crystalline silicon (Fd-3m) with 3.9×10²⁰ cm⁻³ of magnesium impurities occupying 0.781% of the lattice sites, periodic array of neutral dopants, at the undoped r2SCAN lattice, site symmetry -43m by DFT (r2SCAN) (remark: not checked against measurements) -> average bond length around Mg 2.551 Å, distance of Mg from the ideal lattice position 0.00 Å, magnetic moment per dopant atom 1.8 Bohr magnetons, mean bond distance between the atom to be replaced and its first neighbours in the perfect host crystal 2.357 Å